First-principles data

Crystal	Symmetry	Theory	G [GPa]	Young's modulus of elasticity [GPa]
monoclinic Ta₃LuO₉	P2₁/m, No. 11	r2SCAN	114	291